Computed values

* Li2ThN2 [No. 164]: DFT (r2SCAN) K0 120 GPa
* Bi4In2S9 [P-3c1]: r2SCAN+rVV10 atomic volume 25 A^3/atom
* BiScSe2 [No. 166], (01-18)-oriented surface: r2SCAN+rVV10 (remark: perhaps lowered by a distortion) surface energy σ 0.4 J/m2
* Mo3Pd2N [No. 213]: r2SCAN, from the optical spectrum ħω_p (Drude) 1.48 eV
* In2C4As2N2H16S7 [No. 15]: the Bethe-Salpeter equation (on r2SCAN's bands) S1 exciton binding energy (BSE) 0.898 eV, exciton singlet–triplet splitting 397.4 meV, energy spacing from the lowest singlet exciton (S1) to the first nondark one 41 meV
* KAgSn3 [No. 107], (213)-oriented surface: DFT (r2SCAN) surface energy σ 0.5 J/m2
* NiPtSi2 [No. 26]: DFT (r2SCAN) formation energy per atom -0.6 eV atom⁻¹
* NaMg3(HAsO4)2(AsO4) [No. 15]: r2SCANh net magnetic moment μ 0.0 μ_B/atom
* K2ZnTe2 [No. 72], temperature: 600, carriers: electrons, doping: 19: AMSET, without screening, in r2SCAN with spin-orbit coupling AMSET electron drift mobility at T = 600 K 4 cm²/Vs, AMSET-predicted Seebeck coefficient α at 600 K for 10¹⁹ cm⁻³ electron doping -402 uV/K, AMSET-calculated power factor (PF) at 600 K, maximised over electron concentration 2.4 μW/(cm K²)
* Hf4NiAs [I422], (312) surface, no spin: DFT (r2SCAN) surface energy σ 2.0 J/m2
* Al2TeSe2 [No. 109]: r2SCAN's bands fitted to HSE06's (with spin-orbit coupling) HSE06+SOC band gap of the bands used 3.14 eV
* Ga2SiTe [No. 122]: hybrid DFT (HSE06) electronic dielectric constant 11.52, lowest Γ-point optical vibrational wavenumber 65 cm⁻¹, highest phonon frequency at Γ with the non-analytical term correction 415 cm⁻¹
* Ca3Ti2O7 [Cmc21]: HSE06+D3 formation energy per atom -3.3 eV atom⁻¹ [lab value: formation enthalpy = -3950.5 kJ/mol (298 K)]
* YTi2O5 [No. 31]: Boltzmann equation in the hybrid HSE06 HSE06 BTE fraction of phonon thermal conductivity arising from intermode tunneling at 300 K 7.85 %, average frequency-normalised phonon broadening at 300 K at the HSE06 level 2.0 %
* Sr2Rh12Si7 [P-6], (12-31) surface: DFT (r2SCAN) surface energy σ 1.7 J/m2
* NaSn3Te4 [No. 65], (221)-oriented surface: r2SCAN+rVV10 surface energy σ 0.4 J/m2
* Y2O2(O2) [No. 12]: Boltzmann equation in the hybrid HSE06 HSE06 BTE fraction of phonon thermal conductivity arising from intermode tunneling at 300 K 1.16 %, κL anisotropy (max/min) at 300 K from the HSE06 phonon BTE 1.18, HSE06 Boltzmann-transport lattice thermal conductivity κl along the poorest-conducting direction at 300 K 15.13 W/m-K, average phonon linewidth-to-frequency ratio at 300 K from the Boltzmann transport equation with HSE06 1.24 %, average lattice thermal conductivity at 300 K (HSE06) 16.94 W/m-K
* SrLaTe2 [R-3m], wavelength: 1064, thickness: 10: DFT-PBEsol a* (redness/greenness) -4, b* -15, chroma C* 15, solar absorptivity of a planar surface 67 %, daylight transmittance at a film thickness of 10 nm 77 %, bandwidth of hyperbolic dispersion 0.00 eV
* VZn [No. 123], (101)-oriented surface: DFT (r2SCAN) electron work function 4.4 eV
* AgSbTe [C2/m]: hybrid DFT (HSE06) net magnetic moment μ 0.0 μ_B/atom
* HfTiAl [P63/mmc], (11-24) surface: DFT (r2SCAN) electron work function 3.9 eV
* NaMgBO3 [No. 15]: DD-r2SCANH calculated energy band gap 8.1 eV
* FeCoSi [Pnma], compare: mixture: BEEF-vdW BEEF-vdW formation energy -0.330 eV atom⁻¹, σ(ΔEf) over the BEEF-vdW ensemble 0.140 eV atom⁻¹, ensemble spread of the energy of decomposition into competing phases 12 meV per atom, share of ensemble functionals that energetically favor it over the mixture of competing phases 0.00 %
* NbPt2 [No. 71]: DFT (r2SCAN) net magnetic moment μ 0.0 μ_B/atom
* Bi2Sb2S3 [No. 166]: r2SCAN+rVV10 phonon mean-free-path at a normalised accumulated thermal conductivity of 0.5 at 300 K (Peierls–Boltzmann equation, r²SCAN) 16.7 nm, relative weight of four-phonon processes in the scattering of heat-conducting phonons at 300 K (r2SCAN Boltzmann transport) 15.0 %
* ZnIn2SnP4 [No. 121]: HSE06+D3 calculated lowest direct bandgap 1.69 eV, density 4.79 g/cc, formation energy ΔEcp relative to the most competing phases 7 meV per atom
* Cs2In7Sb [No. 115]: DFT (r2SCAN) shear modulus of elasticity 12 GPa, Young's modulus 31 GPa
* HgAl2Te4 [I-4]: hybrid DFT (HSE06) calculated lowest direct bandgap 1.96 eV
* cubic NbN: DFT (r2SCAN) rms Fermi velocity 9.53 10⁵ m/s, plasma frequency along the a axis 9.72 eV, ωp,b 9.72 eV, intraband plasma frequency for c-axis polarisation 9.72 eV
* CaAu4Ge2 [No. 12]: G0W0@r2SCAN G0W0 quasiparticle lifetime of electrons 2 eV above the Fermi level 12.3 fs, electron λ_inel (2 eV, G₀W₀) 7.6 nm, electron λ_inel (5 eV, G₀W₀) 1.4 nm, G0W0 quasiparticle lifetime of holes 2 eV below the Fermi level 10.6 fs, inelastic mean free path (IMFP) of 2 eV holes from G₀W₀ 6.8 nm
* Cs2NaVO4 [P21/m]: hybrid DFT (HSE06) calculated lowest direct bandgap 5.68 eV, calculated energy gap including spin-orbit interaction 5.59 eV
* Au5CdAl2 [No. 71]: DFT (r2SCAN) rms Fermi velocity 10.52 10⁵ m/s, plasma frequency along the a axis 6.91 eV, ωp,b 7.05 eV, intraband plasma frequency for c-axis polarisation 6.35 eV